MnFe4Si3 (space group Cmcm) / r2SCAN / atomic volume 12 Å³/atom
Lu5Sc2Ir2S2 (space group Imm2) / PBE / atomic volume 22 Å³/atom